At the r²SCAN level, the (001) surface of Au8ZnAl2 (No. 2) (film thickness 19.8 Å) (remark: doubtful: it includes the strain energy of another functional's geometry) shows a surface energy of 0.9 J/m².

According to vdW-DF-cx, a V_Te[0] center (site 3 of 3) in Pb5CdSe3Te3 (No. 25) (periodic cell with 24 atoms) has a theoretical gap between filled and empty levels of 0.000 eV.

According to GGA-PBEsol, Rb2MgI4 (No. 139) (remark: doubtful: two programs disagree under PBEsol) has a hole mass (harmonic mean over directions) of 1.338 m_e.

At the GGA-PBEsol level, Hf15NbRh4Zn4 (No. 107) shows a density of states within about 0.4 eV of the Fermi level of 0.657 states/eV per atom.

According to HSE, CaRuFeSi2 (I-4m2) (remark: doubtful: the cells may be in different spin or electronic states, so their differences needn't come from the stated change) has a density of states within about 0.4 eV of the Fermi level of 0.415 states/eV per atom.

At the BEEF-vdW level, a (001) film of Mg4In5Ga (about 14 Å thick (on the ordered crystal's own axes), with Pb for the outermost In) shows a density of states within about 0.2 eV of the Fermi level of 0.453 states/eV per atom.

According to r²SCAN, a neutral Sn-on-Zn antisite (site 1 of 2) in SnZnO2 (Pm) (32-atom cell) has a mean outward shift of the defect site's first shell of neighbours of 0.032 Å and a largest shift of a host atom of 0.310 Å.

At the SevenNet-0 (machine-learned potential) level, ordered Ba0.5Ca1.5CoNaN (No. 69) shows a shear modulus (Hill average) of 22.07 GPa, a Young's modulus (Hill average) of 57.35 GPa, a highest zone-centre vibration of the computed cell of 768.4 cm⁻¹, an energy of mixing from Ba2CoNaN and Ca2CoNaN in the P4/mmm structure of 25.61 meV/atom, a Poisson's ratio (Hill average) of 0.299 and a longitudinal speed of sound in a polycrystal of 4.716 km/s.